Calculated properties

Compound  System  Method  Core-level Al 2p3/2 binding-energy shift (relative to the substrate's own line) [eV]
clean α-Al2O3(0001)  surface Al atom (bonded to 6 O; 1.0 Å below the surface's top heavy atom; one of 7 alike)  PBEsol ΔSCF on r²SCAN+rVV10 geometries  -0.47